With r2SCAN ΔSCF on r2SCAN+rVV10 geometries, we obtain for a surface Ru atom (bonded to 9 Ru, and to 2 C of the adsorbate; level with the adsorbate-free surface's top heavy atom; one of 3 alike) beside intact adsorbed NiCp2 on bare Ru(0001) (coverage 0.99 per nm²) (remark: its lab check passed, but had no case like this; partly dissociated, with a bond stretched by over 18%) a Ru 3d5/2 binding energy (referenced to the Fermi level, calibrated to one measured line) of 279.69 eV, an E_B(Ru 3d5/2) − E_B(substrate Ru 3d5/2) of -0.30 eV, an initial-state contribution to the substrate-referenced ruthenium 3d5/2 binding-energy shift of -0.27 eV and a final-state contribution to the Ru 3d5/2 core-level shift relative to the substrate peak of -0.03 eV.